{"formula": "tetragonal As2 K1 Mn2", "sg": "I4/mmm", "case": "Co substitutional on Mn, 1 in 10", "xc": "PBE", "unit-cell edge length a [angstrom]": 3.956, "c-axis lattice parameter [angstrom]": 14.05, "doped-site bond distance d_avg, averaged over the 4 nearest neighbours [angstrom]": 2.364, "relative change in volume per atom [%]": -0.377}
{"formula": "trigonal Ba3 Hf2 O9 Sn1", "sg": "P3̄m1", "case": "N substitutional on O (next to 2 Hf), 1 in 18", "xc": "HSE06", "calculated largest gap near EF [eV]": 3.381, "total spin moment ms of the cell [μB]": 1, "largest single-site spin moment (m_max) [μB]": 0.583}
{"formula": "cubic Laves phase HfV₂", "case": "W substitutional on Hf, 12.5% W", "xc": "PBEsol", "near-Fermi-level density of states (DOS, window half-width ≈ 0.4 eV) [states/eV per atom]": 1.728}
{"formula": "tetragonal Ce1 Co2 Si2", "sg": "I4/mmm", "case": "Y substitutional on Ce, 1 in 5", "xc": "PBEsol", "unit-cell edge length a [angstrom]": 3.874, "c-axis lattice parameter [angstrom]": 9.706, "doped-site bond distance d_avg, averaged over the 16 nearest neighbours [angstrom]": 3.057, "relative change in volume per atom [%]": -0.587}
{"formula": "Sn3SeTe2", "sg": "P-3m1", "xc": "PBEsol", "unit-cell edge length a [angstrom]": 4.364, "c-axis lattice parameter [angstrom]": 10.63, "mass density [g/cm³]": 6.536, "average nearest-neighbor distance [angstrom]": 3.059, "shortest interatomic distance d_min [angstrom]": 2.991}
{"formula": "Ge2 S5 Sc2", "case": "As substitutional on S (next to 6 Ge) in a sheet, 20% As", "xc": "revPBE", "work function [eV]": 6.49}
{"formula": "orthorhombic Ag1 In1 S2", "sg": "Fdd2", "case": "Pb substitutional on Ag, under -1% of biaxial strain in the (110) plane, 1 in 8", "experiment": "undoped Ag1 In1 S2 (chalcopyrite, I-42d): band gap = 1.9 eV (298 K, low-temperature form)", "xc": "LDA", "calculated largest gap near EF [eV]": 0.629, "calculated E_LUMO − E_HOMO [eV]": 0.000}
{"formula": "rhombohedral Al1 Ga1 In1 O6 Sc1", "sg": "R3", "xc": "PBEsol", "bulk elastic modulus [GPa]": 199}
{"formula": "As1 Cl1 Ti1", "case": "neutral As-site vacancy in a sheet, 36-atom cell", "xc": "PBEsol", "thickness between the outermost atoms [angstrom]": 3.094, "average outward movement of the atoms coordinating the defect site [angstrom]": 0.177, "largest displacement magnitude among host-lattice atoms [angstrom]": 0.178}
{"formula": "cubic Ni1 Ru3 Si8", "sg": "Pm3̄m", "xc": "r2SCAN", "NiSi₂–RuSi₂ mixing energy (Fm3̄m endmembers as reference) [meV per atom]": -46.33}
{"formula": "rhombohedral Na1 S2 Yb1(112̄0) surface", "sg": "R3̄m", "case": "7.7 Å film", "xc": "r2SCAN", "remark": "4f levels left out", "ionization energy [eV]": 5.32}
{"formula": "Al3Ag", "sg": "Pm-3m", "case": "(111) surface, 4.7 Å film", "xc": "PBE+D3", "near-Fermi-level density of states (DOS, window half-width ≈ 0.2 eV) [states/eV per atom]": 0.655}